fcc Rh Σ3(112)[11̄0] symmetric tilt GB with Al solute, 1.41 solute atoms/nm²
functional: DFT (r2SCAN)
remark: this method missed its lab check
segregation energy from its most stable site in bulk Rh (negative if bound) (most stable site): -0.09 eV